DFT results

Within MS-PBEl, tetragonal LaIrCoSi2 [I-4m2] is found to have an average DOS within approximately ±0.4 eV of the Fermi level of 0.451 states/eV per atom.